DFT results

PET-MAD-S 1.6 (machine-learned potential) gives orthorhombic PbCdSn2Te4 in Pmmm, #47 a formation enthalpy of -0.37 eV/atom.
r²SCAN+SOC gives HfNbTi2C4 in Pmm2 a formation enthalpy of -0.98 eV/atom.
rev-vdW-DF2 predicts that hexagonal LaPdAs in P63/mmc, #194 has a formation enthalpy of -1.23 eV/atom.
DFT-r2SCAN predicts that BeCu2SnSeS3 in P1 has a formation enthalpy of -0.60 eV/atom.
DFT-HSE06 predicts that tetragonal TaSi in I41md, #109 has a formation enthalpy of -0.17 eV/atom.
DFT-r2SCAN gives Ga4PNSb2 in Pmm2 a formation enthalpy of -0.09 eV/atom.
OFR2 predicts that cubic Au4In7Pd in P-43m, #215 has a formation enthalpy of -0.24 eV/atom.
PET-OMAD-S (machine-learned potential) predicts that Cu4Ge2SeSTe4 in Cm has a formation enthalpy of -0.11 eV/atom.
DFT-r2SCAN gives tetragonal Lu4N3 in I4/mmm, #139 a formation enthalpy of -1.70 eV/atom.
PET-OMAD-S (machine-learned potential) predicts that trigonal Hf3CN2 in P-3m1, #164 has a formation enthalpy of -1.69 eV/atom.
PET-OMat-S (machine-learned potential) predicts that AuAlS2 in P63/mmc has a formation enthalpy of -0.73 eV/atom.
DFT-r2SCAN gives monoclinic Ba2CaB2SeS5 in Cm, #8 a formation enthalpy of -1.60 eV/atom.
SG4 predicts that Ti5VC3 in P31m has a formation enthalpy of -0.62 eV/atom.
r²SCAN+D3(BJ) gives rhombohedral Ba2PI in R3m, #160 (remark: doubtful: it includes the strain energy of another functional's geometry) a formation enthalpy of -1.78 eV/atom.
DFT-PBEsol predicts that orthorhombic AlRuGa in Cmcm, #63 has a formation enthalpy of -0.52 eV/atom.
DFT-r2SCAN gives cubic Ba4Pt in Pm-3m, #221 a formation enthalpy of -0.42 eV/atom.